SiC in P63mc, Si-site Ga impurity at the basal 90° Shockley partial dislocation with C core, 4H polytype, Burgers vector 1/3⟨1-100⟩, line along ⟨11-20⟩, glide plane (0001), core structure: glide set, with the single-period reconstruction, one defect per 12.3 Å of line | r2SCAN | shortest interatomic distance from Ga in the bulk crystal (charge state -1) 2.00 angstrom | q_Löwdin(Ga), bulk, defect charge -1 0.53 e